Computed values

compound & space group & method & remark & highest zone-center phonon frequency [cm-1] \\
\hline
MnCo2Pt4Ni & P2/m & PET-OMat-S (machine-learned potential) & without LO-TO splitting & 264 \\
Co2Pt5Ni3 & C2/m & EAM (force field) & without LO-TO splitting & 245 \\
Ru2CoPt4Cu & P4/mmm & DFT-PBEsol & without LO-TO splitting & 236 \\
Nb3Hf2Ta3C8 & P2/m & MACE-MPA-0 (machine-learned potential) & without LO-TO splitting & 703 \\